Calculated properties

| Compound | Symmetry | Method | Result |
|---|---|---|---|
| monoclinic K1 P1 Se5 Ti1 | No. 12 | r²SCAN+rVV10 | elastic stiffness C44 6.3 GPa; elastic stiffness C55 6.9 GPa; elastic stiffness C66 3.8 GPa; elastic stiffness C15 1.9 GPa; elastic stiffness C25 -0.6 GPa; elastic stiffness C35 -1.8 GPa |
| Nb4GeC2 | Cmcm | r2SCAN | reflectance at 450 nm 50 %; reflectance at 550 nm 55 %; reflectance at 633 nm 58 %; reflectance at 650 nm 58 % |
| CaMnTeO6 | P312 | r²SCAN+U | net magnetic moment μ 0.0 μB/atom |
| cubic Pt1 Sn1 Ta6 | No. 200 | r2SCAN | ε$_{2}$^inter(3 eV) 18; ε$_{2}$^inter(5 eV) 12 |
| tetragonal Cu1 Ga4 Y5 | No. 123 | r2SCAN | G 34.2 GPa; elastic modulus (E) 88.4 GPa; Poisson's coefficient ν 0.29; density ρ 5.85 g/cm^3; inverse volume compressibility 71.1 GPa; universal anisotropy factor A$_{U}$ 1.4 |
| orthorhombic B3 Be1 Na1 O6 | No. 33 | r2SCAN | number of electrons in occupied 2p states per B atom 1.1; occupied B 2p band center relative to the valence band maximum -4.34 eV; number of electrons in occupied 2p states per O atom 4.9; occupied O 2p band center relative to the valence band maximum -2.61 eV |
| trigonal Bi1 F6 In1 Zn1 | No. 149 | r2SCAN | first-neighbor distance r(Zn–F) 2.04 Å; first-neighbor distance r(Bi–F) 2.27 Å; first-neighbor distance r(In–F) 2.77 Å |
| MgMn3Fe3P4 | P-6m2 | r2SCAN | G 93.2 GPa; elastic modulus (E) 237 GPa; Poisson's coefficient ν 0.27; density ρ 5.94 g/cm^3; inverse volume compressibility 172 GPa; universal anisotropy factor A$_{U}$ 0.08 |
| tetragonal Ru3 W1 | No. 139 | r2SCAN | tungsten electric field gradient (V$_{zz}$) -4.69 ×10²¹ V/m²; W-site field-gradient asymmetry parameter 0.00 |
| RbLiCo2Br8 | P-1 | r²SCAN+U+rVV10 | valence-band separation E$_{v1}$ − E$_{v2}$ within the VBM spin channel 0.00 eV |
| tetragonal F8 Np1 Rb1 Tl2 | No. 119 | r²SCAN shifted to the HSE06 gap | theoretical absorption edge offset above E$_{g}$ 0.05 eV; direct absorption edge (α = 10 μm⁻¹) 3.30 eV; optical absorption coefficient for vertical transitions at a wavelength of 589 nm 0.00 per μm; theoretical maximum power conversion efficiency of a 0.5 μm thick solar cell from direct absorption 14.4 % |
| Ag2I2Cl5 | C2/m | r²SCAN+rVV10 | reflectance dip wavelength 500 nm; reflectance at the local minimum of the reflection spectrum 11 % |
| orthorhombic rubidium ferrite | No. 61 | HSE06 | theoretical energy gap 4.8 eV |
| monoclinic F4 Fe1 Sb1 | No. 12 | r²SCAN+U | theoretical energy gap 0.2 eV |
| BaAg2SbAs | P4/nmm | r²SCAN+rVV10 | G 22.7 GPa; elastic modulus (E) 60.8 GPa; Poisson's coefficient ν 0.34; density ρ 7.32 g/cm^3; inverse volume compressibility 63.7 GPa; universal anisotropy factor A$_{U}$ 0.07 |
| Ta4Rh5Ir | P-1 | r2SCAN | Fermi-level DOS projected onto Ta 5d orbitals (per eV per Ta atom) 0.92; Fermi-level DOS projected onto Rh 4d orbitals (per eV per Rh atom) 0.45; Fermi-level DOS projected onto Ir 5d orbitals (per eV per Ir atom) 0.32 |